Relaxed structures from a DFT study of an O vacancy near the interface of Hf0.5Zr0.5O2/SiO2 on Si(001)

They can include metastable forms and reference structures, such as a clean host or a free molecule. Learned potentials proposed many of the starting structures, and made any amorphous part.

A periodic cell (H8Hf34O259Si244Zr32, charge +2), relaxed in HSE06:
577
Lattice="10.8885 10.8885 0 -10.8885 10.8885 0 1.0861 -0.355 38.0228" pbc="T T T"
Si 1.877 13.246 0.115
O -8.068 13.539 0.124
O -2.549 8.079 0.186
O -2.58 18.944 0.224
Si -1.423 9.253 0.263
O 2.271 11.668 0.299
Si 4.01 14.529 0.25
Si -6.903 14.681 0.287
Si 2.002 17.817 0.339
Si -1.375 20.026 0.288
Si 1.553 1.671 0.422
Si 2.009 7.017 0.397
Si -6.843 9.279 0.357
Si -3.696 6.982 0.523
Si 4.227 9.233 0.454
Si -3.394 12.697 0.533
Si -1.697 14.477 0.597
Si -3.7 17.819 0.57
Si -1.657 3.588 0.715
Si 7.657 12.654 0.684
Si 0.262 8.151 1.543
Si -8.08 10.861 1.579
Si 3.007 10.853 1.573
Si 5.682 13.561 1.649
Si 0.281 18.929 1.577
Si 3.019 5.411 1.73
Si -5.268 8.197 1.74
Si -2.399 10.911 1.665
Si -5.226 13.643 1.652
Si 0.217 13.718 1.726
Si 3.124 16.272 1.661
Si -2.577 5.399 1.824
Si 8.559 10.811 1.77
Si -2.576 16.23 1.829
Si 0.139 2.724 1.915
Si 5.682 8.112 1.86
Si -6.62 12.206 2.945
Si -1.08 6.796 3.002
Si -9.342 9.471 3.003
Si 1.573 9.543 2.957
Si -3.843 9.58 3.022
Si 4.314 12.206 3.007
Si -1.092 17.623 3.028
Si -3.957 4.063 3.133
Si 1.585 4.124 3.108
Si -6.514 6.761 3.107
Si 7.073 9.528 3.105
Si -1.004 12.188 3.065
Si 1.608 15.053 3.057
Si -1.062 1.237 3.235
Si 4.338 6.729 3.165
Si -3.968 14.953 3.166
Si -2.526 2.67 4.43
Si 0.222 5.472 4.444
Si -7.946 8.143 4.381
Si -2.474 8.163 4.354
Si 2.924 8.172 4.375
Si 0.286 10.836 4.446
Si -5.243 10.898 4.373
Si 5.665 10.873 4.425
Si -7.932 13.576 4.38
Si -2.471 13.566 4.374
Si 2.951 13.602 4.365
Si -2.448 19.009 4.41
Si -5.222 5.428 4.526
Si -10.59 10.781 4.522
Si 0.256 16.351 4.458
Si -5.23 16.305 4.566
Si -3.856 12.233 5.74
Si -1.144 4.065 5.766
Si -3.808 6.811 5.785
Si 1.58 6.83 5.776
Si -6.575 9.512 5.75
Si -1.128 9.498 5.761
Si 4.301 9.502 5.77
Si -9.25 12.22 5.799
Si 1.626 12.238 5.772
Si 7.005 12.232 5.798
Si -6.617 14.918 5.816
Si -1.125 14.943 5.76
Si 4.27 14.944 5.798
Si -3.813 17.683 5.821
Si 1.596 17.714 5.794
Si -1.123 20.35 5.823
Si 0.232 2.7 7.123
Si 2.927 5.446 7.125
Si -5.203 8.162 7.128
Si 0.219 8.152 7.148
Si 5.681 8.158 7.147
Si -2.5 10.868 7.097
Si 8.388 10.862 7.124
Si -5.204 13.583 7.129
Si 0.238 13.588 7.128
Si 5.654 13.6 7.145
Si 2.934 16.334 7.139
Si -2.478 5.429 7.156
Si -7.901 10.872 7.164
Si 2.969 10.884 7.152
Si -2.463 16.3 7.163
Si 0.238 19.02 7.186
Si -1.149 1.343 8.478
Si -3.871 4.068 8.496
Si 1.577 4.094 8.481
Si -6.57 6.788 8.489
Si -1.126 6.793 8.523
Si 4.31 6.779 8.49
Si -9.288 9.509 8.509
Si -3.835 9.525 8.487
Si 1.586 9.511 8.491
Si 7.045 9.524 8.505
Si -6.534 12.238 8.516
Si -1.152 12.228 8.47
Si 4.329 12.245 8.522
Si -3.861 14.943 8.497
Si 1.58 14.979 8.49
Si -1.121 17.665 8.542
Si 2.981 2.764 9.822
Si 0.187 10.849 9.826
Si 11.082 10.852 9.83
Si 2.971 13.652 9.839
Si -5.219 5.429 9.864
Si 0.229 5.427 9.876
Si 5.671 5.422 9.858
Si -7.909 8.159 9.863
Si -2.501 8.16 9.872
Si 2.968 8.162 9.851
Si 8.388 8.155 9.878
Si -5.164 10.886 9.868
Si 5.712 10.893 9.869
Si -2.515 13.573 9.856
Si 8.368 13.581 9.852
Si 0.234 16.306 9.891
Si 1.588 1.366 11.068
Si 1.578 12.249 11.073
Si -1.185 4.074 11.191
Si -3.881 6.803 11.218
Si 1.603 6.805 11.213
Si 7.005 6.798 11.217
Si -6.508 9.516 11.2
Si 4.371 9.515 11.195
Si -1.184 14.955 11.199
Si 1.608 17.691 11.22
Si 4.336 4.086 11.266
Si -1.164 9.521 11.262
Si 9.727 9.522 11.262
Si -3.838 12.227 11.287
Si 7.045 12.232 11.284
Si 4.335 14.977 11.271
Si 0.195 2.643 12.424
Si -7.897 10.961 12.399
Si 2.986 10.957 12.401
Si 0.192 13.525 12.434
Si -2.531 5.453 12.573
Si 2.986 5.503 12.6
Si -5.185 8.165 12.637
Si 0.239 8.158 12.576
Si 5.699 8.164 12.631
Si -2.532 16.339 12.573
Si 2.987 16.39 12.609
Si 0.241 19.048 12.577
Si -2.536 10.833 12.699
Si 8.351 10.836 12.693
Si -5.191 13.602 12.655
Si 5.697 13.605 12.658
Si 1.548 4.034 13.7
Si -9.201 9.595 13.74
Si 1.684 9.592 13.743
Si 1.547 14.92 13.704
Si -1.142 6.809 13.931
Si -6.591 12.194 13.928
Si -1.087 12.2 13.931
Si 4.295 12.192 13.927
Si 9.803 12.204 13.921
Si -1.141 17.697 13.929
Si -3.861 15.002 14.022
Si 7.029 15.004 14.023
Si -6.618 6.912 14.054
Si 4.268 6.911 14.05
Si 7.021 9.467 14.145
Si -3.866 9.467 14.152
Si 2.638 2.515 15.064
Si 0.062 5.171 15.06
Si 2.637 13.4 15.066
Si 0.061 16.059 15.061
Si 0.581 0.181 15.155
Si -2.146 2.963 15.185
Si -7.592 8.772 15.219
Si 3.296 8.77 15.22
Si -5.772 10.394 15.229
Si 5.116 10.392 15.226
Si 0.58 11.066 15.16
Si -2.148 13.852 15.186
Si -5.015 5.761 15.32
Si 5.872 5.76 15.317
Si -2.63 7.84 15.472
Si 8.258 7.84 15.467
O 1.582 1.39 15.597
O 1.583 12.273 15.6
O -1.029 4.075 15.665
O -1.032 14.965 15.666
O -3.803 6.754 15.774
O 7.083 6.755 15.766
H 0.846 5.793 16.149
H 0.845 16.682 16.15
O 3.053 3.334 16.406
O 3.051 14.219 16.407
O -2.706 13.098 16.525
O 8.184 13.096 16.523
O 0.337 10.249 16.564
H -5.491 10.82 16.63
H 5.4 10.819 16.626
O 0.337 21.14 16.558
O 5.148 5.401 16.732
O 2.52 8.665 16.695
O 5.143 16.291 16.733
O 2.516 19.551 16.691
O -1.966 8.107 16.962
O -1.968 18.993 16.958
Si 1.31 9.371 17.537
Si 1.307 20.261 17.532
O -4.401 14.443 17.941
O 6.489 14.446 17.933
Si 2.593 3.401 17.952
O -0.842 5.941 18.004
Si -3.01 13.623 18.021
Si 7.877 13.622 18.018
Si 2.59 14.286 17.953
O -0.839 16.831 18.008
O 1.079 4.011 18.09
Si 5.325 4.654 18.141
O 1.078 14.9 18.093
Si 5.321 15.54 18.139
Si -1.081 7.531 18.203
O 0.359 8.261 18.227
Si -1.084 18.42 18.202
O 0.354 19.155 18.226
O -1.655 3.503 18.505
O -1.654 14.394 18.508
O 3.834 4.216 18.634
Si -0.378 4.521 18.644
O -8.233 12.81 18.572
O 2.651 12.806 18.572
O 3.832 15.1 18.634
Si -0.378 15.411 18.649
O -8.911 10.276 18.698
O 1.975 10.274 18.706
O -3.386 12.406 18.988
O 7.494 12.412 18.992
O -4.963 5.577 19.328
O 5.935 5.58 19.326
Si -8.833 11.668 19.519
Si 2.053 11.668 19.524
O -1.845 18.665 19.647
O -1.838 7.778 19.65
O 0.549 1.271 19.9
O 0.548 12.161 19.908
O -4.234 10.121 20.014
O 6.651 10.12 20.011
O -0.172 4.762 20.224
O -0.171 15.651 20.23
Si -3.358 11.474 20.288
Si 7.528 11.472 20.287
O -1.773 11.165 20.529
O 9.114 11.159 20.513
Si -4.535 5.225 20.846
Si -4.522 16.117 20.845
O -7.968 11.518 20.874
O 2.919 11.523 20.878
Si -0.497 1.048 21.082
O -3.081 4.604 21.148
Si -0.496 11.946 21.094
O -3.072 15.49 21.15
Si -1.681 8.027 21.247
Si -1.678 18.915 21.243
Hf -4.899 8.832 21.323
Hf 5.995 8.83 21.323
O -4.561 6.699 21.543
O 6.341 6.701 21.543
O -5.612 15.088 21.499
O 5.274 15.078 21.505
O -0.512 19.874 21.637
O 3.253 5.807 21.742
O -0.53 8.999 21.656
O -3.836 12.16 21.664
O 7.057 12.151 21.668
Zr -1.17 4.505 21.832
Zr -1.162 15.401 21.844
O 3.266 16.688 21.76
O -0.853 2.437 21.921
O -0.849 13.334 21.931
O -6.737 8.278 22.006
O 4.148 8.283 21.968
O -3.043 8.587 22.043
O 7.856 8.594 22.046
O -1.551 6.628 22.114
O -1.551 17.518 22.116
O 2.836 3.202 22.214
O 1.555 7.742 22.22
O 2.83 14.089 22.221
O 1.559 18.61 22.236
Si 3.885 4.41 22.254
Si 3.888 15.288 22.271
O 0.18 0.323 22.369
Si 3.019 7.233 22.443
O 0.186 11.224 22.382
Si 3.023 18.107 22.468
O -5.442 10.284 22.621
O 5.454 10.276 22.627
Hf -7.78 11.976 22.777
Hf 3.102 11.988 22.779
O 0.381 4.831 23.192
Zr 0.698 9.283 23.173
O 0.388 15.724 23.217
Zr 0.697 20.157 23.172
O -8.295 10.018 23.329
O 2.6 10.027 23.331
Zr -3.319 6.664 23.361
Zr -3.311 17.559 23.368
Hf -4.314 11.796 23.55
Hf 6.572 11.785 23.555
O -6.028 12.84 23.595
O 4.858 12.832 23.595
O 1.589 1.869 23.78
O 1.591 12.766 23.805
O 3.841 4.622 23.916
O -4.437 5.054 23.909
O 3.844 15.494 23.936
O -4.429 15.947 23.912
Hf -0.455 1.598 23.966
O -2.046 4.916 23.986
Hf -0.455 12.497 23.984
O 8.405 12.906 24.047
O -2.041 15.808 23.996
O 3.336 7.243 24.116
O -5.015 7.636 24.132
O 5.871 7.642 24.119
O -2.484 12.918 24.053
O 3.338 18.109 24.142
Hf 1.833 3.878 24.224
Zr -6.437 9.236 24.177
Zr 4.444 9.24 24.177
Hf 1.832 14.767 24.255
O 0.568 7.894 24.739
Zr -0.47 6.079 24.768
O -2.187 7.485 24.834
O -0.264 10.698 24.806
O 10.619 10.676 24.779
Zr -0.475 16.964 24.8
O 0.58 18.765 24.751
O -4.645 10.213 24.938
O -2.187 18.372 24.852
O 6.228 10.206 24.954
Hf 5.021 5.97 25.059
O -7.17 11.243 25.149
Zr 7.506 14.543 25.077
Zr -3.383 14.555 25.095
Hf 5.03 16.848 25.08
O 3.701 11.265 25.172
O 0.1 3.105 25.311
O 0.1 13.998 25.336
O 1.372 5.535 25.497
O 1.365 16.412 25.543
O -4.333 12.631 25.562
O 6.551 12.627 25.558
Zr -6.372 13.142 25.74
Zr 4.514 13.138 25.751
O 2.687 3.06 25.961
O 2.688 13.962 26.004
O -5.32 14.959 26.023
O 5.587 14.954 26.026
Hf 2.134 7.376 26.075
O -7.178 8.8 26.1
O 3.685 8.821 26.092
Hf 2.156 18.237 26.095
O -4.214 6.341 26.423
O 6.66 6.35 26.424
O 3.743 6.093 26.596
O -2.269 9.803 26.586
O 8.624 9.774 26.598
O 3.757 16.93 26.639
O -1.109 6.052 26.655
O -1.144 16.922 26.676
Hf -2.585 7.629 26.833
Hf -0.358 10.498 26.847
Hf 10.547 10.469 26.811
Zr -4.045 10.711 26.79
Zr 6.843 10.684 26.807
O 1.458 0.811 26.914
Hf 8.29 7.616 26.859
O -2.911 3.802 26.981
O 1.269 9.187 26.959
Zr -7.854 10.519 26.965
Zr 3.023 10.529 26.986
O 1.451 11.721 26.97
O -2.935 14.706 27.006
O 1.285 20.036 26.952
O -0.955 1.49 27.124
O -0.969 12.405 27.147
Hf 0.932 2.761 27.206
Hf 0.919 13.659 27.239
O -6.214 11.886 27.411
O 4.682 11.889 27.43
O -4.383 8.885 27.625
O 6.488 8.905 27.695
Zr -4.392 4.982 27.965
Zr -4.423 15.894 27.979
O 1.869 6.942 28.119
O -0.928 7.972 28.095
O -0.925 18.825 28.122
O -3.652 12.101 28.236
O 7.255 12.078 28.236
O 1.919 17.793 28.158
O -0.508 3.962 28.259
O -0.519 14.844 28.278
O 2.216 3.86 28.388
Hf 8.87 13.439 28.431
Hf -2.045 13.445 28.466
O 2.211 14.698 28.486
O 4.871 3.786 28.587
Zr 3.341 5.566 28.582
O -2.856 6.211 28.616
O 4.897 14.664 28.578
Zr 3.36 16.377 28.622
O -2.895 17.119 28.645
Hf -0.923 5.917 28.799
Hf -0.966 16.774 28.836
O 10.638 10.344 28.897
O -5.717 6.489 28.983
O 5.158 6.534 28.978
O -8.091 9.756 28.973
O 2.778 9.776 28.992
O -0.314 10.377 28.954
Zr 0.822 19.402 29.048
Zr 0.807 8.58 29.064
Zr 5.588 12.828 29.256
Zr -5.32 12.854 29.257
O 0.936 1.916 29.42
Hf -5.132 8.421 29.428
Hf 5.716 8.468 29.524
O 0.879 12.791 29.488
O -3.629 14.41 29.5
O 7.294 14.378 29.483
O -5.508 10.552 29.708
O 5.349 10.583 29.753
O -7.198 12.468 29.97
O 3.73 12.499 30.019
O 0.158 7.001 30.198
O 0.147 17.821 30.209
Hf 2.33 3.068 30.268
O 9.267 12.783 30.323
O -3.53 8.268 30.415
O -1.671 12.803 30.352
Hf 2.298 13.856 30.368
O 2.824 5.171 30.47
O 7.335 8.376 30.507
Hf -7.289 10.47 30.588
Hf 3.545 10.478 30.649
Zr 10.919 11.383 30.574
O 2.879 15.927 30.592
Zr -0.073 11.419 30.674
O -1.345 4.672 30.832
O -1.329 15.601 30.822
O 0.888 20.228 30.946
O 0.894 9.433 30.986
O -6.437 8.594 31.051
O 4.382 8.668 31.121
O -5.106 13.414 31.337
O 5.899 13.416 31.351
Zr 7.958 14.123 31.454
Zr -3.035 14.198 31.498
O -8.932 11.623 31.688
O 1.974 11.836 31.705
O 1.022 3.691 31.77
O 1.021 14.54 31.881
Si -3.186 8.451 31.979
O 2.395 18.081 32.008
O 3.458 3.405 32.142
Si -0.32 4.54 32.057
Si 7.681 8.437 32.079
Si -0.338 15.412 32.074
O -3.765 4.922 32.202
O -1.731 7.897 32.243
Hf 0.252 7.919 32.221
O 9.939 10.896 32.239
O -3.92 15.859 32.245
Hf 0.23 18.735 32.178
O -1.752 18.718 32.282
O 2.342 7.298 32.372
O -3.45 9.988 32.365
O -1.047 11.05 32.413
O 3.594 14.311 32.385
Zr 2.519 5.246 32.576
O 7.502 9.951 32.617
Si -6.139 13.46 32.595
Si 4.932 13.463 32.645
Zr 2.543 16.092 32.614
O 0.32 5.859 32.7
O -3.14 12.621 32.656
O 7.914 12.57 32.734
O -4.353 7.608 32.81
O 6.452 7.636 32.848
O 0.381 16.69 32.768
Hf -6.94 7.906 32.863
O -6.713 11.956 32.923
O 4.349 11.972 32.908
O 4.608 6.052 33.043
O -7.757 9.744 33.049
Si 8.553 11.125 32.982
Si -2.543 11.176 33.006
O 4.778 16.84 32.989
Si -4.472 5.983 33.147
Hf 3.926 8.099 33.139
O 3.024 9.979 33.071
Si -8.213 11.298 33.126
Si 2.757 11.573 33.133
O -1.348 14.592 33.102
O -1.178 3.663 33.194
Si 6.246 6.015 33.209
O 0.247 8.742 34.028
O 5.7 14.016 34.011
O -5.583 14.128 33.97
O 0.335 19.345 34.074
O 2.118 12.464 34.289
O 1.784 0.814 34.376
O 2.848 17.486 34.387
O 2.342 5.223 34.527
O -3.759 5.846 34.619
O -2.786 11.019 34.621
O 8.825 11.004 34.61
O 6.915 5.953 34.689
Si -1.062 3.521 34.833
Si -1.413 14.379 34.756
O 1.997 15.191 34.848
O 3.312 7.638 34.969
O 0.338 2.773 35.248
O -2.697 13.559 35.206
O -0.035 13.633 35.175
O -1.703 7.521 35.328
Si 1.576 13.626 35.285
O 8.346 13.594 35.315
O 3.279 2.58 35.425
Si 6.359 13.662 35.419
O -1.59 15.838 35.36
O -1.802 18.382 35.368
O -1.359 4.953 35.451
Si -0.188 8.166 35.456
Si -5.967 13.632 35.489
Si -0.217 18.802 35.476
Si 1.786 1.925 35.561
Si -2.484 6.144 35.601
Si 2.349 6.463 35.569
Si -3.361 12.138 35.634
Si 2.043 16.748 35.566
Si -2.663 17.028 35.627
Si 8.158 11.915 35.707
O 6.53 12.072 35.65
O -4.999 12.307 35.659
O 0.832 6.971 35.825
O 0.616 17.429 35.836
O -0.102 9.244 36.69
O 2.257 13.256 36.684
O 5.766 14.425 36.676
O -5.548 14.642 36.695
O 0.034 19.868 36.7
O 1.768 1.22 37.015
O 2.782 5.892 37.021
O 2.744 16.593 36.997
O -3.11 6.061 37.085
O -2.82 11.776 37.097
O -3.195 16.952 37.148
H -5.108 9.499 37.17
O 8.695 11.671 37.155
H 5.99 9.425 37.266
H -0.234 14.654 37.294
H -0.16 3.575 37.361
O -6.809 7.768 37.831
O 4.186 7.796 37.985
